DFT results

At the r²SCAN+rVV10 with HSE06 band edges level, I41/amd ZrSiO4(110) on P42/mnm SnO2(101) shows a valence offset (film less substrate) of -0.172 eV and a conduction offset (film less substrate) of 3.46 eV.

According to r²SCAN+rVV10 with HSE06 band edges, a RbI(100)/ZnO(10-10) stack has a valence offset (film less substrate) of -0.293 eV and a conduction offset (film less substrate) of 1.79 eV.

At the r²SCAN+rVV10 with HSE06 band edges level, a CaMg2As2(0001)/Si(111) stack, fit 2 shows a valence offset (film less substrate) of -0.239 eV and a conduction offset (film less substrate) of 0.488 eV.

According to r²SCAN+rVV10 with HSE06 band edges, a ZnGa2O4(111)/K3Sb(10-10) stack, fit 2 has a valence offset (film less substrate) of -3.49 eV and a conduction offset (film less substrate) of 0.0649 eV.

At the r²SCAN+rVV10 with HSE06 band edges level, a BaTe(100)/ScNbO4(110) stack, fit 2 shows a valence offset (film less substrate) of 3.12 eV and a conduction offset (film less substrate) of 0.0230 eV.

According to r²SCAN+rVV10 with HSE06 band edges, a Ba2ZrS4(001)/GaAs(100) stack has a valence offset (film less substrate) of -1.93 eV and a conduction offset (film less substrate) of -1.87 eV.

At the r²SCAN+rVV10 with HSE06 band edges level, Fm-3m PbSe(100) on Fm-3m SnTe(100), fit 4 shows a valence offset (film less substrate) of -0.704 eV and a conduction offset (film less substrate) of -0.648 eV.

At the r²SCAN+rVV10 with HSE06 band edges level, a Rb2Te(110)/AgCuS(110) stack, fit 2 shows a valence offset (film less substrate) of -0.345 eV and a conduction offset (film less substrate) of 1.05 eV.

According to r²SCAN+rVV10 with HSE06 band edges, a Cs2S(001)/BaO(100) stack has a valence offset (film less substrate) of 0.205 eV and a conduction offset (film less substrate) of 0.196 eV.

At the r²SCAN+rVV10 with HSE06 band edges level, Fm-3m SrO(100) on C2/c BiVO4(010) shows a valence offset (film less substrate) of 0.0451 eV and a conduction offset (film less substrate) of 1.68 eV.

At the r²SCAN+rVV10 with HSE06 band edges level, a hexagonal Si3N4(0001)/SnS2(0001) stack shows a valence offset (film less substrate) of 1.47 eV and a conduction offset (film less substrate) of 4.98 eV.

According to r²SCAN+rVV10 with HSE06 band edges, an InGaSb2(100) [zincblende (110)]/BaF2(110) stack has a valence offset (film less substrate) of 6.30 eV and a conduction offset (film less substrate) of -2.42 eV.

At the r²SCAN+rVV10 with HSE06 band edges level, an OsAs2(010)/Si(110) stack, fit 2 shows a valence offset (film less substrate) of -0.706 eV and a conduction offset (film less substrate) of -0.568 eV.

At the r²SCAN+rVV10 with HSE06 band edges level, a NaCl(100)/Cu3VSe4(100) stack shows a valence offset (film less substrate) of -2.94 eV and a conduction offset (film less substrate) of 2.05 eV.

At the r²SCAN+rVV10 with HSE06 band edges level, R-3m RbLaSe2(10-11) on P-3m1 SrMg2As2(10-11), fit 2 shows a valence offset (film less substrate) of -1.10 eV and a conduction offset (film less substrate) of -0.0895 eV.

According to r²SCAN+rVV10 with HSE06 band edges, a Ca2AsI(10-11)/CuGaSe2(110) stack has a valence offset (film less substrate) of 0.548 eV and a conduction offset (film less substrate) of 1.29 eV.